Mo4Cr3 [P6/mmm], neutral vacancy on the Mo sublattice (14-fold site), 28-atom cell, Cr-rich by PET-OMat-S (machine-learned potential) => formation enthalpy 2.71 eV
CrAl [Fd-3m], Mn at the Cr position, 1 in 16 by HSE06 => theoretical occupied-unoccupied gap 0.000 eV